First-principles data

At the r²SCAN+rVV10 level, perovskite-phase SrTiO3 ((001)-oriented film, in-plane lattice parameters fixed to those of SrRuO3, space group Cc (No. 9)) (remark: not checked against measurements; its symmetry isn't settled) shows an energy of the strained cell relative to the stress-free cell of 0.6 meV per formula unit, an avg. in-plane stress (tensile +, compressive −) of 0.7 GPa and a misfit strain um (biaxial, um > 0 for tension) of 0.32 %. According to r²SCAN+rVV10, anatase TiO2 ((001) film strained 50% of the way to the lattice of CaRuO3, space group I41/amd) (remark: not checked against measurements) has an energy of the strained cell relative to the stress-free cell of 2.0 meV per formula unit, an avg. in-plane stress (tensile +, compressive −) of 1.7 GPa and a misfit strain um (biaxial, um > 0 for tension) of 0.55 %. At the LDA level, Sn-doped anatase TiO2 (1 Sn replacing Ti per 8 f.u.) (epitaxial (001) film, -2% in-plane biaxial strain, P-42m symmetry) (remark: not checked against measurements; its symmetry isn't settled) shows an energy of the strained cell relative to the stress-free cell of 24.1 meV per formula unit and an avg. in-plane stress (tensile +, compressive −) of -5.6 GPa. According to PBEsol, rutile-phase TiO2 (epitaxial (001) film, +2% in-plane biaxial strain, I-4 symmetry) (remark: not checked against measurements) has an energy of the strained cell relative to the stress-free cell of 23.4 meV per formula unit and an avg. in-plane stress (tensile +, compressive −) of 5.6 GPa. At the r²SCAN+rVV10 level, rutile-phase TiO2 (P42/mnm phase under (001) epitaxial strain to match RhO2) (remark: not checked against measurements) shows an energy of the strained cell relative to the stress-free cell of 47.3 meV per formula unit, an avg. in-plane stress (tensile +, compressive −) of -10.4 GPa and a misfit strain um (biaxial, um > 0 for tension) of -2.44 %. According to PBEsol, perovskite-phase SrZrO3 (epitaxial (001) film, -3% in-plane biaxial strain, P21/m symmetry) (remark: not checked against measurements) has an energy of the strained cell relative to the stress-free cell of 116.8 meV per formula unit and an avg. in-plane stress (tensile +, compressive −) of -9.3 GPa. According to PBEsol, rutile TiO2 with 2 Y for Ti and 1 O vacancy in 8 formula units (lowest arrangement found, (001) film at -2% biaxial strain, space group Imm2) (remark: not checked against measurements) has an energy of the strained cell relative to the stress-free cell of 20.9 meV per formula unit and an avg. in-plane stress (tensile +, compressive −) of -4.9 GPa. At the LDA level, rutile-phase TiO2 (P42/mnm phase under (001) epitaxial strain to match IrO2) (remark: not checked against measurements) shows an energy of the strained cell relative to the stress-free cell of 47.1 meV per formula unit, an avg. in-plane stress (tensile +, compressive −) of -10.6 GPa and a misfit strain um (biaxial, um > 0 for tension) of -2.46 %.